Simulation summary

According to r²SCAN on r²SCAN+rVV10 geometries, the reaction Al-O + NH3 → Al-NH2 + H-O of one molecule with one Al-O bond in amorphous Al3O3N (at one 1.77 Å bond picked as typical, with the attacked Al bonded to 3 O and 1 N, and the leaving O to 3 Al at angles of 112° and 114° to the bond) (remark: the same calculation in r2SCAN+rVV10 missed its lab check on reaction energies; a learned potential made the glass; other bonds change too; the search is unsure in glasses with a metal; the attacked bond doesn't fully break) has a ΔE$_{r}$ with respect to the isolated gas molecule and the empty glass host (exothermic if < 0) of 2.46 eV.
According to HSE06-D3(BJ)//r²SCAN+rVV10, the reaction F* + H* → HF(g) (recombinative desorption) at two bonded surface atoms (Ge-F and Ge-H) on H/Ge(110) surface, H-covered everywhere but the reaction site (A = 1.36 nm² per surface cell) (remark: not checked against measurements) has a net reaction energy to the desorbed, separated products of 1.66 eV, an energy of reaction to the adsorbed products (desorption not included) of 1.35 eV and a desorption energy of the volatile product of 0.31 eV.
At the optB88-vdW//rev-vdW-DF2 level, the reaction MoHCp2* → MoCp2* + H* on Si-terminated Mo5Si3(110) (remark: this method puts whole depositions too far uphill) shows a reaction energy E$_{rxn}$, non-interacting separate adsorbates of -0.58 eV.
At the r²SCAN+rVV10//rev-vdW-DF2 level, the splitting of an adsorbed H$_{2}$ molecule into 2 H adatoms on O-precovered Rh(211), O coverage 7.5 nm⁻² (in-plane cell area 1.07 nm²) (remark: not checked against measurements; the slab's lower magnetic state isn't used) shows a reaction energy E$_{rxn}$, non-interacting separate adsorbates of -0.38 eV.
According to rev-vdW-DF2, SiFI2* → SiI2* + F* on Si-terminated HfSi(210) (b < c < a) (remark: not checked against measurements) has a reaction energy E$_{rxn}$, non-interacting separate adsorbates of -0.16 eV.
At the rev-vdW-DF2 level, the reaction Al(C2H5)(acac)* → Al(acac)* + C2H5* on Al/Ru-terminated RuAl(110) (acac: acetylacetonate) (remark: this method puts whole depositions too far uphill) shows a reaction energy E$_{rxn}$, non-interacting separate adsorbates of 0.26 eV.
According to rev-vdW-DF2//r²SCAN+rVV10, the reaction InMe3 → InMe2* + Me* (dissociative adsorption) on pristine W(110) surface (A = 1.13 nm² per surface cell) (remark: not checked against measurements; other bonds change too) has a reaction energy from separated reactants to product of -3.65 eV.
According to RPBE//r²SCAN+rVV10, the etch step *TaF3 + *F → TaF4(g) (the Ta is an adatom, and takes F from the terrace) on Ta(110) with 3.3 F per nm² on its terrace (1.23 nm² cell) (remark: not checked against measurements; the initial surface has a lower form; the open-shell product is less sure) has an energy change of reaction through to fully separated products of 1.84 eV.